compound; space group; case; method; remark; result
OsAl; Pm-3m; Cl on Al's site; r²SCAN + defect scattering theory; "not checked against measurements; spin-orbit coupling would change it"; dρ_0/dc (c → 0) 2.65 μΩ cm per at.%
CoSi2; Fm-3m; Al-for-Si substitution (AlSi); RPBE + defect scattering theory; not checked against measurements; dρ_0/dc (c → 0) 1.10 μΩ cm per at.%
RhAl; Pm-3m; off-center substitutional H at the Rh site; LAK + defect scattering theory; not checked against measurements; dρ_0/dc (c → 0) 10.1 μΩ cm per at.%
TiSi2; Fddd; Sn-for-Si substitution (SnSi), a < b < c; LAK + defect scattering theory; not checked against measurements; average residual resistivity per at.% over crystal directions, dilute limit 2.04 μΩ cm per at.%
Ir; Fm-3m; H in an interstitial position (H_i); PBEsol + defect scattering theory; spin-orbit coupling would change it; dρ_0/dc (c → 0) 0.211 μΩ cm per at.%
Ni2Si; Pnma; off-center substitutional O at the Ni site, Wyckoff 4c site of Ni, shortest interatomic distance 2.29 Å (to Si); RPBE + defect scattering theory; "not checked against measurements; another form has nearly the same energy"; average residual resistivity per at.% over crystal directions, dilute limit 33.2 μΩ cm per at.%
Ta; Im-3m; N in an interstitial position (N_i); r²SCAN + defect scattering theory; -; dρ_0/dc (c → 0) 4.68 μΩ cm per at.%
PtSi; Pnma; Ni on Si's site; PBEsol + defect scattering theory; "not checked against measurements; the crystal distorts easily, so it may depend on the cell"; "average residual resistivity per at.% over crystal directions, dilute limit 14.4 μΩ cm per at.%; dilute-limit defect resistivity per at.% for current along a 13.3 μΩ cm per at.%; Δρ0,b/c in the dilute limit 13.4 μΩ cm per at.%; specific residual resistivity along the c axis (dilute limit) 16.7 μΩ cm per at.%"
NbSi2; P6222; Si vacancy (VSi); PBEsol + defect scattering theory; not checked against measurements; average residual resistivity per at.% over crystal directions, dilute limit 48.3 μΩ cm per at.%
Cu; Fm-3m; substitutional Y atom (YCu); LAK + defect scattering theory; -; dρ_0/dc (c → 0) 8.21 μΩ cm per at.%
NiSi2; Fm-3m; Pt-for-Ni substitution (PtNi); r²SCAN + defect scattering theory; "not checked against measurements; the real crystal may never be dilute in its defects"; dρ_0/dc (c → 0) 4.67 μΩ cm per at.%
RuAl; Pm-3m; Mg on Al's site; RPBE + defect scattering theory; not checked against measurements; dρ_0/dc (c → 0) 0.370 μΩ cm per at.%
Al2La; Fd-3m; O in an interstitial position (O_i); LAK + defect scattering theory; not checked against measurements; dρ_0/dc (c → 0) 25.5 μΩ cm per at.%
NiSi; Pnma; Mn-for-Si substitution (MnSi); PBEsol + defect scattering theory; not checked against measurements; average residual resistivity per at.% over crystal directions, dilute limit 9.86 μΩ cm per at.%
CaSi; Cmcm; N in an interstitial position (N_i); PBEsol + defect scattering theory; not checked against measurements; average residual resistivity per at.% over crystal directions, dilute limit 36.3 μΩ cm per at.%
NiAl; Pm-3m; Zn-for-Ni substitution (ZnNi); LAK + defect scattering theory; not checked against measurements; dρ_0/dc (c → 0) 1.72 μΩ cm per at.%